r2SCAN with HSE06 band edges run on ScWN3 (space group No. 11), Sc interstitial, in equilibrium with the phases into which the crystal would decompose (remark: further charges may be stable) finished: formation energy (charge +3, Fermi level at VBM) = -3.47 eV, formation energy (charge +2, Fermi level at VBM) = -1.80 eV